{"compound": "IrTi", "space_group": "P4/mmm", "method": "HSE06", "near-Fermi-level density of states (DOS, window half-width ≈ 0.2 eV) [states/eV per atom]": 0.553, "mean Fermi velocity ⟨vF⟩ [10⁵ m/s]": 6.286}